Computed values

BiSb<sub>2</sub>GaSe<sub>6</sub>, Se<sub>Sb</sub><sup>0</sup> (6-fold site) in a sheet, 20 atoms per supercell by HSE (remark: doubtful) => work function Φ 5.7 eV
ZrTaPtGe2 [Cm] by SevenNet-0 (machine-learned potential) => elastic-constant Debye temperature T<sub>D</sub> 172.6 K
tetragonal Nb<sub>5</sub>Ir<sub>4</sub>Pd [P4/mmm, No. 123], (101) slab, d<sub>slab</sub> = 5.6 Å by PET-OMAD-S (machine-learned potential) => surface formation energy 2.8 J/m2
orthorhombic La<sub>2</sub>InBi<sub>5</sub> [Cmmm, No. 65], Ag<sub>In</sub>, 1 out of 4 by HSE => near-Fermi-level density of states (DOS, window half-width ≈ 0.4 eV) 0.502 states/eV per atom
hcp aluminum by vdW-DF3-opt1 => theoretical band-gap energy 0.0 eV [experiment: Al (Fm-3m): band gap 0 eV (a metal, no gap)]
PdPbF6 [R-3m], (11-20) surface, 3.7 Å film by HSE => electron affinity 5.9 eV
monoclinic Hf<sub>2</sub>Ti<sub>2</sub>VSe<sub>10</sub> [C2/m, No. 12], freestanding sheet, number of layers: 2 by rVV10 => near-Fermi-level density of states (DOS, window half-width ≈ 0.2 eV) 0.370 states/eV per atom, spin polarization near E<sub>F</sub> 68.68 %, largest single-site spin moment (m<sub>max</sub>) 1.199 Bohr magnetons
CdHgS2 [Pna21], P substituting for S (site 2 of 2), 1 in 16 by HSE (remark: doubtful: it includes the strain energy of another functional's geometry) => substitution energy 2.4 eV